DFT results

Crystal; System; Method; Remark; Lowest segregation energy, referenced to a substitutional site in bulk Mo (negative values favour segregation) [eV]
W-doped Σ19 (116)[1-10] symmetric tilt grain boundary in bcc Mo; area per solute atom of 0.61 nm²; PBEsol; the same calculation in r2SCAN missed its lab check; 0.00